First-principles data

Compound	Symmetry	Functional	Result
orthorhombic Ag4SbS4	Cmcm, #63	r²SCAN	avg. Bader charge (Ag) 0.44 e; avg. Bader charge (Sb) 1.33 e; avg. Bader charge (S) -0.77 e
cubic CuPt2Se4	Fd-3m, #227	r²SCAN	avg. Bader charge (Cu) 0.42 e; avg. Bader charge (Pt) 0.19 e; avg. Bader charge (Se) -0.20 e
Hf2Nb4C3As3	C2/c	r²SCAN	avg. Bader charge (Hf) 1.83 e; avg. Bader charge (Nb) 1.49 e; avg. Bader charge (C) -1.97 e; avg. Bader charge (As) -1.23 e
monoclinic NaCuHfS3	P2_1/m, #11	r²SCAN	avg. Bader charge (Na) 0.88 e; avg. Bader charge (Cu) 0.40 e; avg. Bader charge (Hf) 2.22 e; avg. Bader charge (S) -1.17 e
rhombohedral Sc4PdZnGa2	R-3m, #166	r²SCAN	avg. Bader charge (Sc) 1.48 e; avg. Bader charge (Pd) -1.75 e; avg. Bader charge (Zn) -1.13 e; avg. Bader charge (Ga) -1.52 e
tetragonal ScTiCoRh	P4mm, #99	r²SCAN	avg. Bader charge (Sc) 1.50 e; avg. Bader charge (Ti) 1.40 e; avg. Bader charge (Co) -1.33 e; avg. Bader charge (Rh) -1.58 e
trigonal TiTaN	P3m1, #156	r²SCAN	avg. Bader charge (Ti) 1.41 e; avg. Bader charge (Ta) 0.43 e; avg. Bader charge (N) -1.84 e
orthorhombic ScHfZrAl	Pmmm, #47	r²SCAN	avg. Bader charge (Sc) 1.17 e; avg. Bader charge (Hf) -0.06 e; avg. Bader charge (Zr) 0.25 e; avg. Bader charge (Al) -1.37 e
rhombohedral PtRhO2	R-3m, #166	r²SCAN	avg. Bader charge (Pt) 0.48 e; avg. Bader charge (Rh) 1.38 e; avg. Bader charge (O) -0.93 e
Y4CS3	Cmmm	r²SCAN	avg. Bader charge (Y) 1.79 e; avg. Bader charge (C) -2.38 e; avg. Bader charge (S) -1.60 e
tetragonal YSc2Zn2	P4/mbm, #127	r²SCAN	avg. Bader charge (Y) 1.01 e; avg. Bader charge (Sc) 1.32 e; avg. Bader charge (Zn) -1.83 e
C8H12CuN6O6	P-1	r2SCAN+rVV10	avg. Bader charge (Cu) 1.14 e; avg. Bader charge (C) 0.86 e; avg. Bader charge (O) -1.00 e; avg. Bader charge (N) -0.99 e; avg. Bader charge (H) 0.33 e